transition-state theory on optB88-vdW//r2SCAN+rVV10 predicts that the reaction O-H* + Hf(MeCp)2Me(OMe) → O-Hf(MeCp)2(OMe)* + CH4 (Hf(MeCp)2Me(OMe) = methoxo(methyl)bis(methylcyclopentadienyl)hafnium) at a full inhibitor layer of acetic acid (bound by AcOH + OH* → C2H3O2* + H2O; 3.4 per nm²), less one molecule per cell, on amorphous SiO2 with 4.1 OH per nm² (1.45 nm² cell, gas at 10 Pa) (remark: not checked against measurements; one patch of a glass that a learned potential made; the slab has a lower form; with estimated vibrations) has an activation energy of the reaction from the adsorbed state, from the local Arrhenius slope at 250 °C of 0.94 eV, a log10 of the forward rate constant from the adsorbed state (s⁻¹) at 250 °C of 3.9, a lg(k_rev/s⁻¹), T = 250 °C of -7.3, a log10(k_des/s⁻¹) of the gaseous product at 250 °C of 12.9 and a log10 of the reactive sticking coefficient at 250 °C of -3.1. transition-state theory on HSE06-D3(BJ)//r2SCAN+rVV10 predicts that the reaction N-H* + MoO2Cl2 → N-MoO2Cl* + HCl at a full inhibitor layer of phenol (bound by phenol → C6H5O* + H*; 1.7 per nm²) on amorphous Si3N4 with 4.3 NH2 and 4.3 NH per nm² (1.16 nm² cell, gas at 10 Pa) (remark: not checked against measurements; its edge-sharing tetrahedra may be unusually reactive; one patch of a glass that a learned potential made; the slab has a lower form; with estimated vibrations) has an activation energy of the reaction from the adsorbed state, from the local Arrhenius slope at 400 °C of 1.25 eV, a log10 of the forward rate constant from the adsorbed state (s⁻¹) at 400 °C of 3.9, a lg(k_rev/s⁻¹), T = 400 °C of 10.3, an E_a for desorption of the gaseous product (Arrhenius, 400 °C) of 0.46 eV, a log10(k_des/s⁻¹) of the gaseous product at 400 °C of 11.8 and a log10 of the reactive sticking coefficient at 400 °C of -2.0.